the gas-phase dissociation Ta(NtBu)Br2⁻ → Ta(NtBu)Br⁻ + Br by ωB97M-V//ωB97X-D3(BJ) (remark: not checked against measurements; includes a large, rough spin-orbit shift; a ground state's spin is unsure; spin-contaminated) => 0 K dissociation energy 4.27 eV